rSCAN run on AlGeP (space group P3m1) finished: volume = 21 Å³/atom
r2SCAN meta-GGA run on CuV₃N (space group Pm3̄m), lattice parameters set to Co₃CuN values finished: density of states within about 0.2 eV of the Fermi level = 0.813 states/eV per atom, shear modulus (Hill average) = 123.7 GPa, Young's modulus (Hill average) = 334.3 GPa, elastic constant C11 = 603.4 GPa, elastic constant C12 = 259.9 GPa, elastic constant C44 = 99.06 GPa
r2SCAN meta-GGA run on Cd₃Hg₂S₄Se (space group I4̄m2) finished: hole mass (harmonic mean over directions) = 0.201 m_e
rev-vdW-DF2 run on RuI₃ (space group P6₃/mcm) finished: density of states within about 0.2 eV of the Fermi level = 0.960 states/eV per atom
DFT (PBEsol) run on GaZnTi₂ (space group P4/mmm) finished: volume = 15 Å³/atom
CHGNet 0.3.0 (machine-learned potential) run on GaInAsSb (space group P4/mmm), under 0.5 GPa finished: volume = 24 Å³/atom
HSE06 hybrid DFT run on YInTa2O8 (space group P2) finished: theoretical smallest direct gap = 5.274 eV, median energy of the optical transitions = 10.07 eV
HSE06 hybrid DFT run on Cd5ZnS4Te2 (space group P3m1) finished: volume = 28 Å³/atom
OFR2 run on S (space group P3221), at 1 GPa finished: mean electron mass = 0.74 m_e
HSE06+D3 run on C₄H₁₂Br₄CuN₂ (space group C2/c) (remark: without LO-TO splitting) finished: top optical phonon = 3308 cm-1
r2SCAN meta-GGA run on Al₂In₃P₅ (space group R3m) finished: energy of formation = -0.5 eV/atom
PET-MAD-S 1.6 (machine-learned potential) run on NaRbPo (space group P4/nmm) finished: volume = 39 Å³/atom